Relaxed structures from a DFT study of the N vacancy at the perfect screw dislocation in BN (F-43m)

They can include metastable forms and reference structures, such as a clean host or a free molecule. Learned potentials proposed many of the starting structures, and made any amorphous part.

The defect in the dipole's cell (B288N287, charge -1), relaxed in r2SCAN:
575
Lattice="13.5706 -12.5353 1.2763 13.1723 12.5353 -1.2763 0 0 10.2107" pbc="T T T"
N 7.882 5.987 -0.604
B 9.373 6.499 -0.478
N 9.371 8.045 -0.457
N 10.88 3.886 -0.352
N 16.788 6.027 -0.36
B 18.268 6.553 -0.436
N 15.323 3.928 -0.273
B 12.357 4.42 -0.309
B 16.797 4.462 -0.328
N 12.347 5.984 -0.335
B 13.822 6.519 -0.311
N 13.812 8.084 -0.285
B 10.844 8.582 -0.34
B 15.282 8.62 -0.28
N 10.837 10.14 -0.253
N 13.88 1.821 -0.153
B 15.342 2.36 -0.185
N 15.262 10.188 -0.2
B 12.293 10.683 -0.169
N 12.477 -0.29 0.033
N 16.889 -0.244 0.041
B 9.507 0.195 0.011
B 25.072 0.232 0.025
B 2.735 0.283 0.023
B 13.923 0.252 -0.012
B 18.377 0.289 0.018
B 16.922 -1.813 0.201
N 8.152 -0.384 0.245
B 7.047 0.387 0.243
N 2.704 1.849 0.167
N 11.047 -2.397 0.252
B 4.155 2.396 0.25
N 4.157 3.948 0.34
N 19.886 -2.408 0.443
B 19.917 -3.93 0.503
B 8.084 -1.858 0.479
N 7.129 1.863 0.507
B 21.995 2.362 0.508
N 22.029 3.931 0.51
B 5.635 4.472 0.458
B 7.127 6.531 0.603
B 21.339 -1.892 0.741
N 20.567 1.906 0.725
B 6.575 -3.899 0.763
N 6.571 -2.334 0.812
B 8.65 2.331 0.794
N 8.641 3.892 0.765
B 19.023 4.47 0.81
N 10.121 5.971 0.845
N 19.016 6.031 0.791
N 5.088 -4.418 0.861
N 17.54 3.948 0.933
B 10.13 4.412 0.866
B 11.6 6.502 0.92
B 16.043 6.54 0.939
N 11.594 8.062 0.947
B 17.556 2.38 1.024
N 13.105 3.905 0.999
B 14.578 4.441 0.993
N 14.567 6.007 0.965
N 16.032 8.107 0.963
B 13.063 8.599 1.002
B 3.548 -1.809 1.082
B 21.306 -0.263 1.055
N 11.663 1.798 1.081
N 16.087 1.845 1.11
B 13.125 2.337 1.081
N 13.048 10.163 1.082
B 14.504 10.705 1.12
N 25.843 -0.286 1.249
N 10.291 -0.318 1.344
N 14.673 -0.266 1.304
N 19.089 -0.287 1.34
N 3.494 -0.236 1.252
B 11.72 0.225 1.268
B 0.539 0.256 1.294
B 4.919 0.322 1.332
B 16.127 0.273 1.26
B 22.846 0.312 1.328
B 14.708 -1.833 1.434
N 11.861 -10.728 1.476
B 13.314 -10.194 1.473
B 13.264 -3.935 1.55
N 13.25 -2.373 1.471
B 10.299 -1.877 1.526
N 4.904 1.877 1.524
N 13.301 -8.626 1.554
B 14.766 -8.092 1.559
N 14.76 -6.53 1.587
B 11.8 -6.027 1.632
B 16.23 -5.996 1.611
N 11.796 -4.469 1.604
N 16.22 -4.439 1.589
B 17.694 -3.909 1.628
N 17.666 -2.357 1.551
B 19.129 -1.793 1.559
N 22.832 1.855 1.621
B 10.329 -8.107 1.688
N 10.325 -6.548 1.706
N 8.836 -2.416 1.701
B 6.365 2.409 1.708
N 19.207 -6.517 1.757
B 8.828 -3.947 1.772
N 6.387 3.942 1.783
B 7.331 -5.996 1.946
N 20.694 -4.458 1.871
B 21.258 4.445 1.869
N 7.884 5.99 1.95
N 7.33 -4.439 1.955
B 22.189 -3.948 2.044
B 19.797 2.35 2.041
N 19.772 3.937 2.031
B 7.885 4.438 1.953
N 22.191 -2.421 2.111
B 9.373 6.503 2.074
B 18.269 6.55 2.114
N 9.371 8.052 2.096
B 4.336 -3.899 2.197
B 5.785 -1.795 2.247
N 9.429 1.779 2.23
N 10.88 3.887 2.201
B 12.357 4.42 2.243
B 16.797 4.461 2.218
N 12.347 5.985 2.218
N 16.788 6.026 2.192
B 13.821 6.52 2.242
B 10.845 8.585 2.21
N 4.316 -2.327 2.278
B 23.647 -1.862 2.289
N 18.299 1.854 2.286
B 10.899 2.317 2.282
N 15.322 3.927 2.278
N 13.811 8.084 2.267
B 15.282 8.62 2.273
N 10.838 10.143 2.294
N 13.878 1.821 2.399
B 15.341 2.36 2.361
N 15.262 10.187 2.352
B 12.294 10.682 2.381
N 1.296 -0.262 2.529
N 23.662 -0.292 2.49
N 5.695 -0.206 2.532
B 13.921 0.252 2.539
B 18.325 0.285 2.469
N 12.476 -0.29 2.586
N 16.866 -0.249 2.586
B 9.507 0.195 2.564
B 25.087 0.236 2.565
B 2.737 0.283 2.576
N 14.073 -10.71 2.708
B 15.525 -10.169 2.743
B 12.502 -1.856 2.724
B 16.917 -1.814 2.744
N 2.706 1.85 2.72
B 11.103 -10.184 2.833
N 15.515 -8.606 2.825
N 14.009 -4.451 2.838
B 15.477 -3.916 2.831
N 11.046 -2.397 2.806
N 15.456 -2.354 2.756
N 8.152 -0.384 2.798
B 7.047 0.387 2.796
B 4.156 2.397 2.803
N 11.091 -8.622 2.907
B 12.554 -8.103 2.864
B 16.982 -8.068 2.88
N 12.548 -6.543 2.887
N 16.979 -6.512 2.91
B 14.017 -6.012 2.863
B 11.05 -3.953 2.892
N 4.158 3.95 2.893
B 9.574 -6.028 3.029
B 18.46 -5.985 2.985
N 9.574 -4.479 3.007
N 18.453 -4.431 2.965
N 19.941 -2.362 3.021
B 8.084 -1.858 3.033
B 22.031 2.342 3.024
B 5.637 4.474 3.011
B 19.94 -3.907 3.063
N 7.129 1.864 3.059
N 22.014 3.906 3.066
N 8.085 -6.531 3.156
B 7.13 6.533 3.157
B 6.575 -3.899 3.316
B 21.438 -1.879 3.316
N 20.512 1.856 3.302
B 8.651 2.332 3.346
N 8.641 3.892 3.318
N 19.017 6.023 3.341
N 5.088 -4.42 3.414
N 6.571 -2.335 3.365
B 10.13 4.413 3.419
B 19.023 4.46 3.351
N 10.121 5.973 3.398
N 21.515 -0.395 3.464
B 20.398 0.384 3.508
N 17.541 3.942 3.479
B 14.578 4.44 3.544
N 14.567 6.006 3.517
B 11.6 6.503 3.472
B 16.043 6.539 3.491
N 11.594 8.063 3.499
N 16.032 8.106 3.515
B 3.548 -1.809 3.635
N 11.664 1.798 3.634
B 13.126 2.337 3.633
B 17.553 2.379 3.559
N 13.105 3.905 3.552
B 13.063 8.599 3.555
N 13.048 10.163 3.635
N 16.087 1.844 3.659
B 14.503 10.704 3.673
N 25.844 -0.286 3.799
N 3.494 -0.236 3.805
B 11.72 0.224 3.821
B 22.875 0.196 3.798
B 0.54 0.256 3.847
B 16.12 0.276 3.806
N 10.291 -0.318 3.897
N 14.671 -0.266 3.857
N 19.079 -0.223 3.867
B 4.919 0.322 3.885
N 11.869 -10.725 4.028
B 13.319 -10.191 4.027
N 13.25 -2.374 4.024
B 14.708 -1.833 3.987
N 13.304 -8.624 4.108
B 14.769 -8.089 4.113
N 14.763 -6.527 4.14
N 16.228 -4.431 4.142
B 13.264 -3.936 4.103
N 17.688 -2.335 4.104
B 10.298 -1.878 4.079
B 19.161 -1.8 4.13
N 22.798 1.779 4.148
N 4.905 1.877 4.077
B 10.328 -8.114 4.24
B 11.799 -6.03 4.185
B 16.236 -5.992 4.164
N 11.795 -4.471 4.158
B 17.706 -3.9 4.181
N 10.321 -6.555 4.261
N 19.21 -6.513 4.311
B 8.828 -3.948 4.325
N 8.836 -2.417 4.254
B 6.365 2.409 4.261
N 6.388 3.943 4.336
N 20.701 -4.452 4.428
B 21.259 4.438 4.422
B 7.331 -6 4.497
N 7.33 -4.441 4.508
B 7.885 4.438 4.506
N 7.884 5.991 4.502
B 22.194 -3.947 4.605
B 19.749 2.4 4.649
N 19.766 3.94 4.587
B 9.374 6.503 4.628
B 4.337 -3.9 4.749
N 22.2 -2.412 4.675
N 16.788 6.023 4.743
B 18.269 6.548 4.665
N 9.372 8.053 4.651
N 4.316 -2.328 4.831
B 5.785 -1.796 4.8
N 9.429 1.778 4.782
B 10.899 2.317 4.835
N 10.88 3.887 4.754
N 15.324 3.926 4.83
B 12.357 4.42 4.795
B 16.797 4.459 4.77
N 12.347 5.985 4.771
B 13.822 6.519 4.794
N 13.811 8.084 4.82
B 10.847 8.583 4.766
B 15.281 8.619 4.826
B 23.659 -1.876 4.851
N 18.286 1.87 4.851
B 15.341 2.36 4.913
N 10.841 10.138 4.853
N 15.261 10.187 4.905
B 12.294 10.68 4.936
N 23.647 -0.319 5.033
B 18.301 0.316 5.049
N 13.88 1.821 4.952
N 1.295 -0.263 5.082
N 12.477 -0.29 5.139
N 5.695 -0.207 5.085
N 16.872 -0.241 5.135
B 9.508 0.195 5.117
B 25.079 0.226 5.114
B 2.736 0.283 5.129
B 13.921 0.252 5.092
N 14.075 -10.71 5.261
B 15.526 -10.168 5.296
N 15.463 -2.35 5.307
B 12.503 -1.856 5.277
B 16.926 -1.811 5.3
B 7.047 0.387 5.349
N 2.706 1.85 5.273
B 11.094 -10.217 5.376
N 15.516 -8.605 5.379
B 12.551 -8.113 5.415
B 16.983 -8.066 5.433
N 12.544 -6.549 5.44
B 14.017 -6.014 5.415
N 14.01 -4.451 5.39
B 11.049 -3.954 5.445
B 15.481 -3.914 5.384
N 11.046 -2.398 5.359
N 8.152 -0.385 5.351
B 4.156 2.396 5.356
N 4.158 3.95 5.445
N 11.078 -8.644 5.458
N 16.982 -6.509 5.463
B 18.462 -5.982 5.538
N 18.458 -4.425 5.519
B 9.573 -6.032 5.582
N 9.573 -4.482 5.559
B 19.946 -3.903 5.619
N 19.945 -2.344 5.576
B 8.084 -1.859 5.585
N 7.129 1.863 5.612
B 22.02 2.328 5.582
N 22.014 3.894 5.614
B 5.637 4.474 5.563
N 8.084 -6.538 5.707
B 7.13 6.533 5.71
B 6.575 -3.901 5.867
N 6.571 -2.336 5.918
B 21.448 -1.86 5.9
N 20.505 1.863 5.862
B 8.651 2.331 5.899
N 8.641 3.891 5.87
B 19.017 4.468 5.915
N 10.122 5.971 5.95
N 19.016 6.025 5.895
N 5.088 -4.422 5.966
N 17.538 3.946 6.037
B 10.131 4.411 5.971
B 11.601 6.502 6.026
B 16.043 6.539 6.044
N 21.517 -0.383 6.136
B 20.411 0.392 6.138
B 17.543 2.389 6.13
N 13.106 3.905 6.105
B 14.579 4.44 6.098
N 14.567 6.005 6.07
N 11.594 8.062 6.054
N 16.032 8.105 6.068
B 13.062 8.599 6.109
B 3.547 -1.809 6.187
N 11.665 1.798 6.187
N 16.087 1.846 6.216
B 13.127 2.337 6.187
N 13.046 10.162 6.19
B 14.502 10.704 6.226
N 10.292 -0.318 6.45
N 14.675 -0.265 6.41
N 25.837 -0.29 6.351
N 3.493 -0.236 6.358
N 19.07 -0.211 6.414
B 11.721 0.224 6.374
B 22.872 0.199 6.374
B 0.536 0.254 6.399
B 4.919 0.321 6.438
B 16.122 0.278 6.365
B 14.71 -1.832 6.54
N 11.859 -10.736 6.577
B 13.315 -10.196 6.578
N 13.252 -2.374 6.576
B 10.299 -1.878 6.632
N 4.904 1.876 6.629
N 13.3 -8.629 6.659
B 14.767 -8.091 6.665
N 14.762 -6.528 6.692
B 11.797 -6.033 6.737
B 16.236 -5.992 6.716
N 11.794 -4.473 6.71
N 16.229 -4.431 6.694
B 13.264 -3.937 6.655
B 17.707 -3.899 6.736
N 17.689 -2.332 6.658
B 19.161 -1.797 6.692
N 22.802 1.778 6.698
B 10.326 -8.123 6.792
N 10.32 -6.561 6.812
N 8.836 -2.417 6.807
B 6.365 2.408 6.813
N 19.211 -6.513 6.863
B 8.828 -3.95 6.878
N 6.387 3.941 6.888
N 20.701 -4.45 6.979
B 21.258 4.437 6.979
B 7.331 -6.002 7.05
N 7.33 -4.443 7.06
N 19.765 3.944 7.144
B 7.885 4.436 7.057
N 7.883 5.987 7.053
B 22.196 -3.948 7.163
N 22.201 -2.411 7.239
B 19.745 2.405 7.225
B 9.374 6.499 7.179
B 18.268 6.552 7.22
N 9.371 8.046 7.202
B 4.336 -3.9 7.302
N 9.429 1.778 7.335
N 10.88 3.886 7.306
B 12.357 4.42 7.349
B 16.796 4.461 7.33
N 12.347 5.984 7.324
N 16.788 6.025 7.298
B 13.822 6.519 7.347
B 10.844 8.582 7.321
N 4.315 -2.328 7.383
B 23.66 -1.873 7.414
B 5.785 -1.796 7.352
N 18.287 1.873 7.413
B 10.9 2.316 7.388
N 15.324 3.927 7.385
N 13.812 8.083 7.373
B 15.281 8.619 7.378
N 10.835 10.139 7.412
N 13.882 1.821 7.507
B 15.343 2.36 7.473
N 15.261 10.187 7.458
B 12.29 10.681 7.492
N 1.293 -0.264 7.634
N 23.647 -0.317 7.598
N 5.695 -0.207 7.637
B 13.925 0.252 7.648
B 18.306 0.314 7.625
N 12.479 -0.29 7.692
N 16.876 -0.241 7.692
B 9.508 0.195 7.669
B 25.076 0.227 7.673
B 2.734 0.282 7.681
N 14.071 -10.713 7.812
B 15.524 -10.17 7.848
B 12.504 -1.856 7.829
N 2.704 1.848 7.825
B 11.092 -10.219 7.928
N 15.514 -8.606 7.93
N 14.009 -4.452 7.942
B 15.479 -3.915 7.936
N 11.047 -2.398 7.911
N 15.462 -2.351 7.859
B 16.925 -1.812 7.858
N 8.152 -0.385 7.903
B 7.047 0.386 7.901
B 4.155 2.395 7.908
N 11.077 -8.647 8.009
B 12.549 -8.115 7.968
B 16.982 -8.068 7.985
N 12.543 -6.55 7.992
N 16.98 -6.511 8.015
B 14.015 -6.015 7.968
B 11.05 -3.955 7.997
N 4.156 3.947 7.997
B 9.573 -6.033 8.135
B 18.461 -5.985 8.091
N 9.574 -4.482 8.111
N 18.456 -4.427 8.07
N 19.943 -2.341 8.126
B 8.084 -1.858 8.137
B 22.021 2.33 8.147
B 5.635 4.471 8.115
B 19.945 -3.906 8.171
N 7.129 1.863 8.165
N 22.016 3.898 8.168
N 8.084 -6.539 8.259
B 7.127 6.526 8.26
B 6.575 -3.9 8.42
N 20.518 1.862 8.41
N 8.641 3.891 8.423
N 19.015 6.032 8.447
N 5.088 -4.42 8.518
N 6.571 -2.335 8.47
B 21.45 -1.862 8.476
B 8.651 2.331 8.451
B 10.13 4.411 8.524
B 19.018 4.476 8.473
N 10.121 5.969 8.503
N 17.54 3.948 8.594
N 14.567 6.006 8.623
B 11.6 6.501 8.578
B 16.043 6.54 8.598
N 11.594 8.061 8.606
N 16.032 8.106 8.621
B 3.547 -1.809 8.74
N 11.664 1.798 8.74
B 13.127 2.337 8.741
B 17.555 2.383 8.7
N 13.106 3.905 8.657
B 14.578 4.44 8.652
B 13.063 8.599 8.661
N 13.047 10.163 8.742
N 21.523 -0.38 8.81
B 20.414 0.409 8.77
N 16.092 1.845 8.774
B 14.503 10.704 8.778
N 25.836 -0.289 8.907
N 3.493 -0.236 8.91
B 11.721 0.224 8.926
B 16.134 0.277 8.93
N 10.291 -0.318 9.002
N 14.679 -0.265 8.966
N 19.079 -0.215 8.972
B 22.881 0.215 8.961
B 0.534 0.254 8.953
B 4.919 0.321 8.99
N 11.86 -10.736 9.129
B 13.313 -10.197 9.13
N 13.251 -2.373 9.128
B 14.71 -1.832 9.094
N 13.299 -8.629 9.211
B 14.765 -8.093 9.217
N 14.76 -6.53 9.244
N 16.224 -4.434 9.245
B 13.263 -3.937 9.208
N 17.68 -2.337 9.207
B 10.299 -1.877 9.184
B 19.152 -1.813 9.25
N 4.904 1.876 9.182
B 10.325 -8.122 9.346
B 11.797 -6.033 9.29
B 16.232 -5.995 9.268
N 11.794 -4.473 9.262
B 17.7 -3.906 9.287
N 22.814 1.788 9.254
N 10.32 -6.559 9.364
N 19.207 -6.519 9.414
B 8.828 -3.948 9.43
N 8.836 -2.416 9.358
B 6.364 2.408 9.366
N 6.386 3.941 9.441
N 20.693 -4.465 9.527
B 21.258 4.45 9.536
B 7.331 -5.997 9.604
N 7.33 -4.44 9.611
B 7.884 4.437 9.611
B 22.189 -3.96 9.712
N 19.767 3.962 9.69
N 22.182 -2.437 9.782
B 19.778 2.406 9.804
B 4.336 -3.899 9.855
N 4.316 -2.327 9.936
B 5.785 -1.795 9.905
N 9.429 1.778 9.887
B 10.899 2.316 9.94
B 23.641 -1.868 9.976
N 18.307 1.869 9.976
N 1.295 -0.263 10.187
N 23.644 -0.307 10.165
N 5.695 -0.206 10.19
N 14.07 -10.713 10.365
B 15.523 -10.171 10.401
N 15.458 -2.352 10.411
B 12.503 -1.856 10.381
B 11.091 -10.212 10.485
N 15.512 -8.608 10.483
B 12.549 -8.112 10.521
B 16.979 -8.071 10.538
N 12.544 -6.548 10.544
B 14.015 -6.015 10.52
N 14.008 -4.452 10.495
B 11.05 -3.953 10.549
B 15.477 -3.917 10.489
N 11.08 -8.64 10.563
N 16.975 -6.518 10.567
B 18.452 -5.994 10.642
N 18.439 -4.449 10.621
B 9.574 -6.027 10.687
N 9.575 -4.478 10.663
N 8.086 -6.528 10.811
